First-principles data

Na4U3S8 [R-3m] | r²SCAN+rVV10 | CBM effective mass: 3.00 mₑ
potassium closo-hexaborate [Fm-3m, No. 225] | r2SCAN meta-GGA | mean Bader atomic volume of potassium: 21.2 Å^3 | mean Bader atomic volume of boron: 8.6 Å^3 | mean Bader atomic volume of hydrogen: 12.6 Å^3